compound, case, method, remark, Ga 2p3/2 CLS relative to the substrate component [eV]
amorphous InGaZnO4 with 6.9 OH per nm², "surface Ga atom (bonded to 3 O, and to N of the adsorbate; 1.4 Å below the adsorbate-free surface's top heavy atom) beside the adsorbed product of the step O-H* + O-Hf(NEtMe)3* → (O)2Hf(NEtMe)2* + HNEtMe (earlier: Hf(NEtMe)4 binds at O-H and loses NEtMe as HNEtMe), coverage 0.86 per nm²", PBEsol ΔSCF on r2SCAN+rVV10 geometries, "its lab check passed, but had no case like this; one small patch, and a learned potential made the glass; the surface is metastable, as it has a lower form; the product may have lower forms", 0.91
bare GaN(10-10), "surface Ga atom (bonded to 3 N, and to N of the adsorbate; level with the adsorbate-free surface's top heavy atom; Ga-N 1.86 to 1.96 Å, Ga-adsorbate N 2.01 Å) beside intact adsorbed Sn(NMe2)4, coverage 1.01 per nm²", HSE06 ΔSCF on r2SCAN+rVV10 geometries, "its lab check passed, but had no case like this", 0.02
clean In0.5Ga0.5As(110) slab, "surface Ga atom (bonded to 3 As, and to Cl of the adsorbate; 0.7 Å below the adsorbate-free surface's top heavy atom) beside intact adsorbed Cl2, surface coverage 0.69 nm⁻²", HSE06 ΔSCF on r2SCAN+rVV10 geometries, "its lab check passed, but had no case like this; the alloy is an ordered stand-in; at best metastable, as a reacted form is lower", 0.30
bare (010)-oriented β-Ga2O3 surface, "surface Ga atom (bonded to H and 3 O; 0.2 Å below the adsorbate-free surface's top heavy atom) beside reacted SiHMe3 (split into C3H9Si (on O) and H (on Ga)), surface coverage 0.73 nm⁻²", PBEsol ΔSCF on r2SCAN+rVV10 geometries, "its lab check passed, but had no case like this; the surface is metastable, as it has a lower form; other products may be lower", -0.36